Simulation summary

crystal & case & theory & remark & sum of the two in-plane components of the infrared intensity per cell [km/mol] \\
\hline
α-cristobalite SiO2(101) with 4.9 single silanols per nm² & band of the Si-O stretch of O bonded to Si and Sn (mixed with the Sn-O stretch of O bonded to Si and Sn; one mode per cell) at the reacting site before the step Sn-O-H* + HfCl4 → Sn-O-HfCl3* + HCl (earlier: SnCl4 binds at O-H and loses Cl as HCl, then H2O replaces the grafted group's Cl with OH, releasing HCl (three times)), 1.6 nm² cell & GGA-PBEsol & not checked against measurements; rough, from few k-points & 35 \\